First-principles data

Compound & Symmetry & Case & Method & Remark & Result & experimental value \\
\hline
RbHgBr$_{3}$ & C2/m & (001) facet, film thickness 5.1 Å & DFT-HSE06 & - & calculated VBM–CBM gap 4.10 eV & - \\
SrCaCr$_{2}$O$_{8}$ & I$\bar{4}$m2 & (100) facet, film thickness 11.1 Å & PET-MAD-S 1.6 (machine-learned potential) & - & surface energy per unit area 0.35 J m⁻² & - \\
In$_{5}$GaSe$_{3}$S$_{3}$ & Cm & - & HSE06+D3 & - & mean atomic volume 27.7 A^3/atom & - \\
Rb2CuTaS4 & Fddd & neutral Rb vacancy, 32-atom cell & r2SCAN+D3(BJ)-ATM & - & cell spin magnetic moment 0.988 μ_B; maximum local spin moment 0.121 μ_B & - \\
MgGeP$_{2}$ & I$\bar{4}$2d & niobium at the germanium position, substituted fraction x = 1/8 & DFT-r2SCAN & - & cell spin magnetic moment 0.994 μ_B; maximum local spin moment 0.604 μ_B & - \\
Cs$_{2}$SnBr$_{2}$Cl$_{4}$ & I4/mmm & tellurium at the bromine position, substituted fraction x = 1/8 & DFT-r2SCAN & - & cell length a 7.704 Å; c 10.32 Å; mean separation between the doped site and its nearest neighbour (NN) 2.789 Å; relative change in volume per atom 1.158 % & - \\
SnS & Cmc2$_{1}$ & - & DFT-r2SCAN & - & calculated VBM–CBM gap 1.12 eV & SnS (orthorhombic distorted rocksalt): band gap = 1.1 eV \\
TiW$_{3}$ & Fm$\bar{3}$m & (110) facet, film thickness 6.7 Å & DFT-r2SCAN & - & average distance from each atom to its closest neighbor 2.684 Å; slab thickness between the outermost nuclei 4.580 Å; closest atom–atom distance 2.645 Å & - \\
Ta$_{2}$NbWC$_{3}$ & R3m & (11$\bar{2}$0) facet, film thickness 6.2 Å & DFT-PBEsol & - & DOS within ~0.2 eV of E$_{F}$ 0.605 states/eV per atom & - \\
La$_{5}$Pb$_{3}$S & P6$_{3}$/mcm & - & DFT-PBEsol & - & DOS within ~0.4 eV of E$_{F}$ 0.776 states/eV per atom & - \\
Fe$_{6}$CoGe & R$\bar{3}$m & chromium at the iron position (next to 3 Co, 10 Fe and 1 Ge), substituted fraction x = 1/24 & DFT-r2SCAN & - & substitution energy 0.97 eV & - \\
Ti$_{5}$Cu & Cmmm & - & DFT-r2SCAN & - & cell length a 4.031 Å; b 11.97 Å; c 4.023 Å & - \\
Co$_{2}$Cu$_{3}$Al$_{2}$ & R3m & (11$\bar{2}$0) facet, film thickness 5.2 Å & PBEsol+DMFT & - & maximum long-time d-shell magnetic moment in the paramagnetic phase 1.580 μ_B; max. instantaneous d moment 1.843 μ_B; m*/m$_{band}$ 3.575 & - \\
Ag$_{4}$TeSe$_{3}$S$_{2}$ & Cm & - & WC & doubtful: it includes the strain energy of another functional's geometry & enthalpy of formation -0.04 eV per atom & - \\
Sc$_{3}$Hf$_{3}$MnSe$_{2}$ & P$\bar{6}$2m & - & DFT-PBEsol & - & theoretical density 8.738 g cm⁻³; average distance from each atom to its closest neighbor 2.708 Å; cell length a 7.438 Å; c 3.503 Å; average distance from Se to its 9 nearest neighbors 2.862 Å & - \\
KLi$_{2}$F$_{3}$ & I4/mmm & (100) facet, film thickness 9.4 Å & DFT-PBEsol & - & ionisation energy 7.08 eV & - \\
Ti$_{10}$B$_{3}$C$_{3}$Si$_{4}$ & P2/m & - & PET-MAD-S 1.6 (machine-learned potential) & - & compression modulus 157 GPa & - \\
La$_{2}$Pd$_{5}$P$_{2}$ & P4/mmm & selenium at the phosphorus position, substituted fraction x = 1/8 & DFT-r2SCAN & - & substitution energy 0.34 eV & - \\
YNi$_{2}$Al$_{3}$ & P6/mmm & silicon at the aluminum position (site 1 of 2), substituted fraction x = 1/18 & DFT-r2SCAN & - & substitution energy 0.01 eV & - \\
akimotoite (MgSiO$_{3}$) & R$\bar{3}$ & - & r2SCAN-L & - & calculated maximum bandgap in the neighbourhood of the Fermi energy 6.639 eV; calculated occupied-unoccupied gap 6.639 eV & MgSiO3 (enstatite, Pbca): band gap = 8.8 eV (300 K, normal-incidence specular reflectance) \\
MoCo$_{8}$ & I4/mmm & - & PET-OMat-S (machine-learned potential) & - & elastic stiffness coefficient c$_{44}$ 141.5 GPa; Poisson's ratio (Voigt–Reuss–Hill average) 0.270; aggregate compressional wave velocity V$_{P}$ 5.709 km/s; aggregate shear-wave velocity V$_{S}$ 3.205 km/s; Debye temperature Θ$_{D}$ from the average sound velocity 474.5 K & - \\
TaIr & Pmma & magnesium at the iridium position (site 1 of 2), substituted fraction x = 1/12 & PET-OMat-S (machine-learned potential) & - & substitution energy 2.14 eV & - \\
Fe3Ge & Pm-3m & Hf substituting for Fe, 1 in 24 & DFT-PBEsol & - & DOS within ~0.4 eV of E$_{F}$ 0.982 states/eV per atom; spin polarization near E$_{F}$ -43.22 %; cell spin magnetic moment 46.17 μ_B; maximum local spin moment 2.304 μ_B & - \\
CaHf4Zn5 & P4/mmm & (101) surface, 13.0 Å film & r2SCAN+SOC & - & DOS within ~0.2 eV of E$_{F}$ 0.658 states/eV per atom & - \\
Sr$_{2}$CuGe$_{2}$ & - & (010)-oriented film, ca. 9 Å thick, in the ordered crystal's own setting & HSEsol & doubtful: this k-mesh is coarse for a metal & workfunction 2.82 eV & - \\
HfSnPtS$_{6}$ & P312 & isolated sheet, 2 layers thick & r2SCAN+rVV10+SOC & - & ionisation energy 6.78 eV & - \\
Sc$_{3}$SnO & P4/mbm & (100) facet, film thickness 9.2 Å & optB86b-vdW & - & calculated VBM–CBM gap 0.00 eV & - \\
Fe$_{3}$C & Pnma & - & DFT-r2SCAN & - & DOS within ~0.4 eV of E$_{F}$ 0.575 states/eV per atom; spin polarization near E$_{F}$ -39.50 %; maximum local spin moment 2.308 μ_B & - \\
Ga$_{4}$Al$_{2}$P$_{3}$Sb$_{3}$ & Pm & neutral antimony vacancy (next to 2 Al and 2 Ga), 24-atom simulation cell, with respect to the elemental phases & SOGGA & - & formation enthalpy 2.50 eV & - \\
Mg$_{2}$Zn$_{3}$SSe$_{4}$ & Cm & - & DFT-PBEsol & without LO-TO splitting & highest optical phonon frequency at Γ 337 cm^-1 & - \\
BaMgS$_{2}$O$_{8}$ & R$\bar{3}$ & niobium at the sulfur position, substituted fraction x = 1/8 & r2SCAN+D3(BJ) & - & substitution energy 0.10 eV & - \\
SrCa$_{2}$Mg$_{9}$ & R$\bar{3}$m & yttrium at the calcium position, substituted fraction x = 1/8 & TASK & - & DOS within ~0.4 eV of E$_{F}$ 0.484 states/eV per atom & - \\